Simulation summary

a free pair of neutral titanium and tin atoms (vs. Ecm, classical scattering on the repulsive part of V(r), lowest state found) was studied in scalar-relativistic r2SCAN (remark: not checked against measurements), where its momentum-transfer cross section at 100 eV equals 4.58 Å², its momentum-transfer cross section at 300 eV equals 2.75 Å², its momentum-transfer cross section at 1000 eV equals 1.43 Å² and its momentum-transfer cross section at 3000 eV equals 0.734 Å².